Calculated properties

r2SCAN meta-GGA predicts that the hop of a single Zn impurity into an adjacent Au vacancy in Au (gold) (Fm3̄m) (2.92 Å jump with fractional vector 0, 0.5, 0.5) (remark: not checked against measurements) has an energy barrier of 0.21 eV.
rev-vdW-DF2 gives iPr-dad adsorbed on Co/Si-terminated CoSi2(110) (iPr-dad: 1,4-diisopropyl-1,4-diazabutadiene) a shortest bond from adsorbate N to surface Si of 1.87 Å, a shortest bond from adsorbate N to surface Co of 2.11 Å, a longest C-C bond length within the adsorbate of 1.53 Å and a longest C-N bond length within the adsorbate of 1.53 Å.
r2SCAN meta-GGA gives an In atom (with a share of the trapped electrons; neighbours O at 2.16, 2.30, 2.33 and 2.42 Å; nearest metal Zn at 2.66 Å; 3.46 Å from the defect) at interstitial H (charge -1; as a hydroxyl; nearest metals Zn at 2.3 Å, Zn at 2.6 Å, Zn at 2.6 Å, In at 2.7 Å and Zn at 2.9 Å) in amorphous InGaZnO4 (cooled at 3 K/ps) (remark: such values missed their lab check, which had only other elements; a learned potential made the glass; metals trap two of the electrons, and in HSE06 such forms are almost never as stable as charge +1; includes a lasting rearrangement of the glass) a quadrupole coupling C_Q of ¹¹⁵In of -298 MHz and a field-gradient asymmetry η of 0.27.
DFT (PBEsol) gives Ar migration by the interstitial mechanism in β-Ga2O3 (C2/m) (path: the lowest for long-range travel along one line, charge 0) (remark: not checked against measurements) a lowest principal value of the saddle's elastic dipole less the ground state's orientation average (positive if it expands the crystal) of -4.8 eV, a middle principal value of the saddle's elastic dipole less the ground state's orientation average (positive if it expands the crystal) of 0.2 eV and a highest principal value of the saddle's elastic dipole less the ground state's orientation average (positive if it expands the crystal) of 5.6 eV.
HISS predicts that N at an interstitial site in diamond cubic silicon (Fd3̄m) (net spin 1 μB at charge 0 and 0 μB at charge -1, in a metastable form at charge 0) (remark: such values missed their lab check) has an emission width at 0 K (electron capture at charge 0) of 0.13 eV and an emission width at 0 K (hole capture at charge -1) of 0.11 eV.
PBE0-D3(BJ)//ωB97X-D3(BJ) gives the gas-phase bond fission of RhBr(CO) yielding Rh(CO) + Br (remark: not checked against measurements) a bond dissociation energy at 0 K of 2.90 eV.
r²SCAN+rVV10 gives a free-standing (011) film of 8 cation layers cut from polar orthorhombic (Pca21) Hf0.5Zr0.5O2 (polar axis c, Hf and Zr in alternate planes, with 1 × (OH⁻ added on the positive face and H⁺ added on the negative face) per 37 Å² cell) (remark: not checked against measurements) a mean bond length of O bound to 2 cations (at the polarization's positive face) of 1.98 Å, a mean Bader charge of O bound to 2 cations (at the polarization's positive face) of -1.25 e, a mean bond length of O bound to 3 cations (at the polarization's positive face) of 2.10 Å, a mean Bader charge of O bound to 3 cations (at the polarization's positive face) of -1.30 e, a mean bond length of OH bound to 1 cation (at the polarization's positive face) of 1.93 Å and a mean Bader charge of OH bound to 1 cation (at the polarization's positive face) of -0.63 e.
transition-state theory on HSE06-D3(BJ)//r²SCAN+rVV10 predicts that the etch step (*O)2Si(OH)2 + H2O(g) + NH3(g) → (*O)Si(OH)3 + *OH + NH3(g) (H2O breaking the Si-O back bond, with NH3 as the proton's relay; once the site has reacted with 1 H2O) on OH-terminated amorphous SiO₂ (4.1 OH nm⁻²) (at the Si that starts bonded to O at 1.61, O at 1.63, O at 1.63 and O at 1.63 Å, whose 1.63 Å bond breaks, 1.45 nm² cell) (remark: r2SCAN+rVV10 missed its lab check on barriers; a higher saddle may lie on the way; one patch of a glass that a learned potential made; one site of one small amorphous model; the products lie above the transition state; the surface is metastable, as it has a lower form) has a log10 of the rate constant of crossing the barrier in s⁻¹ (from the adsorbed state, 25 °C) of -8.2, a log10 of the rate constant of crossing the barrier in s⁻¹ (from the adsorbed state, 250 °C) of 0.5 and a log10 of the rate constant of crossing the barrier in s⁻¹ (from the adsorbed state, 600 °C) of 5.2.
rev-vdW-DF2 predicts that the reaction Zn(C2H5)* + H* → Zn* + C2H6* on Co(0001) (remark: this method puts whole depositions too far uphill) has a reaction energy (each species adsorbed separately) of -0.04 eV.
HSE06 hybrid DFT predicts that an O vacancy with 2 N in place of 2 O beside it near the interface of amorphous Al2O3 on amorphous InGa3Zn2O8 (0.7 Å into the amorphous Al2O3 from interface 1) (remark: one site in one model; the glass itself may hold the carrier; includes a wider rearrangement of the stack; this method missed its lab check) has a transition level above valence band of amorphous InGa3Zn2O8 (+2/0) of 2.18 eV.
DFT (PBEsol) predicts that the band of the rock of CH3 bonded to Si (the highest in wavenumber of 3 such; one mode per cell) at the reacting site after the step SiMe3(NMe2) → SiMe3* + NMe2* on bare AlN(10-10) (0.9 nm² cell) (remark: not checked against measurements; the product may have lower forms; rough, from few k-points) has an infrared intensity (per cell, summed over both in-plane directions) of 26 km/mol.
LC-ωPBE-D3(BJ)/SMD//B3LYP-D4 predicts that the aqueous cleavage of the Ge-H bond of GeH2(GeH3)-H (a cluster model of germanium) by HF2⁻ (3 further explicit waters, etchant at 1 mol/L, direct path with no adduct) (remark: this method missed its lab check; the change with temperature is unreliable; ωB97M-V's barriers for Ge and SiGe are far above those from measured etch rates) has a log10 of the Eyring rate per bond in s⁻¹ (80 °C, 1 mol/L of etchant) of -8.9.
r2SCAN meta-GGA gives an In atom (bonded to 5 O; 3.57 Å from the defect) at an O vacancy holding one H (charge -1; as H on metal; the missing O was bonded to 2 In and 1 Ga; nearest metals Ga at 1.9 Å, In at 2.2 Å, In at 2.5 Å, In at 3.5 Å and In at 3.7 Å) in amorphous InGaZnO_x (In/Ga/Zn molar ratio 3/1/1) (remark: not checked against measurements; a learned potential made the glass; it may ionize in a larger cell; metals trap two of the electrons, and in HSE06 such forms are almost never as stable as charge +1; without the cell's charged background, about 0.2 eV higher per unit of positive charge; with the core hole its sign may differ) an initial-state In 1s binding-energy shift (relative to its element's mean in the defect-free film) of -0.12 eV and an initial-state In 1s binding-energy shift (relative to the same atom without the defect) of 0.06 eV.
HSE06 on r²SCAN+rVV10 geometries predicts that a free-standing (001) film of 5 cation layers cut from α-PbO2-type (Pbcn) TiO2 (indexed on a 4.5 × 5.5 × 4.9 Å cell, bare) (remark: not checked against measurements) has a surface energy (mean of both faces) of 1.21 J/m² and a magnitude of the difference between its faces' vacuum levels of 0.00 eV.
r²SCAN + transition-state theory with a kT/h prefactor predicts that a regular O atom near the interface of amorphous HfO2 on amorphous InGaZnO4 (0.9 Å into the amorphous InGaZnO4 from interface 2, total charge +1, reaction: O-H → H on another O, sought towards the channel's middle) (remark: one path at one site in one model; not checked against measurements) has a log10 of the zero-point-corrected forward rate per second (at 125 °C) of 2.1, a log10 of the zero-point-corrected forward rate per second (at 400 °C) of 6.7, a log10 of the zero-point-corrected reverse rate per second (at 125 °C) of 5.1 and a log10 of the zero-point-corrected reverse rate per second (at 400 °C) of 8.5.
r²SCAN+rVV10 with PBEsol's Born charges and ε∞ gives anatase TiO₂:B (2 B replacing Ti, 1 O vacancy, 12-formula-unit cell) (lowest arrangement found, stress-free, space group P1, the ideal anatase cell's axes a ≤ b, single domain at 0 K and fixed strain) (remark: this method missed its lab check) a lowest principal static permittivity of 19.0, a middle principal static permittivity of 34.0 and a highest principal static permittivity of 36.2.
r²SCAN-D4//ωB97X-D3(BJ) gives the gas-phase dissociation Pt(allyl)2 → Pt(allyl) + allyl (remark: not checked against measurements) a bond dissociation energy at 0 K of 3.86 eV.
HSE06 + transition-state theory with a kT/h prefactor predicts that a Si dangling bond (backed by three Si) near the interface of SiO2 on Si(001) (0.7 Å into the Si from interface 2, total charge +1, reaction: Si-H + H on an anion → bare Si + H2) (remark: one path at one site in one model; an end point may not be fully relaxed; the reactants have a lower arrangement; this method missed its lab check) has a log10 of the zero-point-corrected forward rate per second (at 125 °C) of 9.6 and a log10 of the zero-point-corrected forward rate per second (at 400 °C) of 11.2.
r²SCAN-D4//ωB97X-D3(BJ) predicts that the process e⁻ + GaCl₂(OSiH₃) → GaCl₂ + SiH₃O⁻ (dissociative attachment, gas phase) (remark: not checked against measurements) has a thermochemical threshold energy at 0 K of 1.08 eV.
optB88-vdW//r²SCAN+rVV10 predicts that the reaction PhPO3H2 → C6H6O3P* + H* (by O-H scission; PhPO3H2 = phenylphosphonic acid) on Ru (0001), bare (1.01 nm² cell) (remark: not checked against measurements) has a reaction energy (from the separated reactants to the adsorbed products) of -4.09 eV.
ωB97M-V without VV10//ωB97X-D3(BJ) predicts that gaseous TaCl5(NH3) (name: amminepentachlorotantalum) (remark: not checked against measurements) has a mean static electronic polarizability of 19.3 Å³.
RPBE ΔSCF on r²SCAN+rVV10 geometries predicts that a C atom (in C6H18HfN3; bonded to 3 H and N; C-N 1.47 Å; one of 5 alike) of the adsorbed product of the step Hf(NMe2)4 → Hf(NMe2)3* + NMe2* on bare (110)-oriented molybdenum surface (coverage 0.89 per nm²) (remark: its lab check passed, but had no case like this; the product may have lower forms) has a core-level C 1s binding energy (from the Fermi level, calibrated to one measured line) of 285.57 eV.
HSE06 on r²SCAN geometries gives an O atom (bonded to 2 In, 1 Ga and 1 Zn at 1.96 to 2.41 Å) in amorphous InGaZnO_x (In/Ga/Zn molar ratio 2/1/3) (defect-free, quenched sample 1) (remark: such values missed their lab check; a learned potential made the glass; the sign means little, as η is near 1) a quadrupole coupling C_Q of ¹⁷O of 1.75 MHz.
a collision-limit estimate on CCSD(T)//PBE0-D3(BJ) predicts that the gas-phase reaction [InF]2 → 2 InF (remark: not checked against measurements) has a log10 of an upper bound on the high-pressure rate constant in s⁻¹ (200 °C) of 1.7, a log10 of an upper bound on the high-pressure rate constant in s⁻¹ (300 °C) of 4.2 and a log10 of an upper bound on the high-pressure rate constant in s⁻¹ (400 °C) of 6.0.
LAK on r²SCAN geometries gives a Ga atom (bonded to 4 O and 1 H; to 5 O without the defect; 1.79 Å from the defect) at an O vacancy holding one H (charge +1; as H on metal; the missing O was bonded to 3 Ga; nearest metals Ga at 1.8 Å, Ga at 2.0 Å, Ga at 2.3 Å, Zn at 3.2 Å and Ga at 3.3 Å) in amorphous Ga-Zn oxide (Ga:Zn = 2:1) (remark: such values missed their lab check; a learned potential made the glass) a quadrupole coupling C_Q of ⁷¹Ga of 18.0 MHz.
r2SCAN meta-GGA gives a Ti-for-Zr substitution in zircon-type ZrSiO₄ a distance from the Ti atom to its nearest neighbour, O (charge -2) of 2.12 Å and a displacement of the Ti atom from the lattice site (charge -2) of 0.15 Å.
r2SCAN meta-GGA predicts that an O vacancy with 2 of its neighboring O swapped for 2 N, near the a-Al₂O₃/a-InGaZn₄O₇ interface (0.1 Å into the amorphous Al2O3 from interface 1) (remark: one site in one model; one charge is only metastable; the defect moves or rebonds away from this site; includes a wider rearrangement of the stack; the same calculation in HSE06 missed its lab check) has a transition level above valence band of amorphous InGaZn4O7 (+2/+1) of 1.34 eV.
one-shot HSE06 on r²SCAN+rVV10 orbitals and geometries predicts that a free-standing (001) film of 6 cation layers cut from θ (C2/m) Al2O3 (indexed on a 11.8 × 2.9 × 5.6 Å cell, 2×1 cell, with 1 × (O replaced by 2 Cl) on each face per 34 Å² cell) (remark: this method missed its lab check; the k-mesh can miss a band edge) has an ionisation energy (from the bulk band edge, mean of both faces) of 9.43 eV.
DFT-LDA predicts that Zr-doped t-HfO₂ (P42/nmc) at 50% of cation sites, with dopants filling successive neighbouring cation planes perpendicular to the polar-phase b axis (stress-free, Hf16Zr16O64 cell) (remark: the same calculation in r2SCAN+rVV10 missed its lab check) has an energy relative to the polar Pca21 phase of 39.6 meV per formula unit.
transition-state theory on r²SCAN+rVV10 predicts that bis(ethylcyclopentadienyl)ruthenium adsorbed on β-Si3N4(0001) with 6.0 OH and 6.0 NH per nm² (1.50 nm² cell) (remark: not checked against measurements; the slab has a lower form) has a Arrhenius activation energy of molecular desorption (250 °C) of 0.77 eV, a log10 of the prefactor of molecular desorption in s⁻¹ (250 °C) of 17.8, a log10 of the rate constant of molecular desorption in s⁻¹ (150 °C) of 8.5, a log10 of the rate constant of molecular desorption in s⁻¹ (250 °C) of 10.3, a log10 of the rate constant of molecular desorption in s⁻¹ (350 °C) of 11.5 and a log10 of the rate constant of molecular desorption in s⁻¹ (450 °C) of 12.3.
PBE0-D3(BJ)/SMD//B3LYP-D4 predicts that the aqueous cleavage of the Si-O bond of Si(OSi(OH)3)2F-OSi(OH)3 (a cluster model of SiO2) by HF (3 further explicit waters, etchant at 1 mol/L, associative path) (remark: this method missed its lab check) has a Gibbs energy barrier at 25 °C (largest rise from the reactants or any minimum reached first) of 53.5 kJ/mol and a log10 of the Eyring rate per bond in s⁻¹ (25 °C, 1 mol/L of etchant) of 3.4.
r²SCAN+rVV10 predicts that isolated Ir atom on defective free-standing ML 1T-HfS₂ (one V_S, upper S sublayer) (where it lands from below) (remark: this method missed its lab check) has a height above the sheet's mid-plane of -1.33 Å.